* clean W(110), surface W atom (bonded to 10 W, and to Cl and Sn of the adsorbate; 0.1 Å above the adsorbate-free surface's top heavy atom; one of 2 alike) beside reacted SnCl4 (split into Sn (on W) and 4 × Cl (on W)), surface coverage 0.88 nm⁻²: PBEsol ΔSCF on r2SCAN+rVV10 geometries (remark: its lab check passed, but had no case like this; other products may be lower) W 4f7/2 BE (vs. EF, one-point calibration to experiment) 31.23 eV, ΔBE(W 4f7/2) vs. the substrate peak -0.16 eV